* La2CoPtO6 in R-3: r2SCAN+U occupation n_5d per Pt atom 7.6, platinum 5d band centre (filled states only, valence band top at zero) -3.81 eV, occupation n_2p per O atom 4.9, oxygen 2p band centre (filled states only, valence band top at zero) -3.25 eV
* La$_3$Mg$_3$PdAu$_2$ in P$\bar{6}$2m: r²SCAN absorption cross section per unit volume of a small sphere in water from 400 to 700 nm 27 μm²/μm³, absorption cross section per unit volume of a small sphere in water from 700 to 1350 nm 5.5 μm²/μm³